Simulation summary

According to HSE06, CuO in C2/c, No. 15 has a HSE06-calculated average altermagnetic (AM) splitting of opposite-spin bands of 0.079 eV.

At the a test of r²SCAN+U's magnetic order (no splitting calculated) level, Mo2O6Ta in P-421m, No. 113 (remark: not an altermagnet) shows a HSE06-calculated average altermagnetic (AM) splitting of opposite-spin bands of 0.000 eV.

At the HSE06 level, FeLiO7V2 in Cc, No. 9 shows a HSE06-calculated average altermagnetic (AM) splitting of opposite-spin bands of 0.034 eV.

At the HSE06 level, F6Mn2SiTe in Fdd2, No. 43 shows a HSE06-calculated average altermagnetic (AM) splitting of opposite-spin bands of 0.035 eV.